{"compound": "Au4 Mg3 Mn1", "space_group": "I4/mmm, tetragonal", "system": "biaxially strained by +2.25% in the (001) plane", "method": "PBEsol", "lattice constant a [Å]": 4.661, "c-axis length [Å]": 12.48, "ρ_calc [g/cm^3]": 11.22, "average nearest-neighbour interatomic distance [Å]": 2.788, "min. Au–1NN distance [Å]": 2.782, "longest center-to-vertex distance in the Au coordination polyhedron [Å]": 3.296}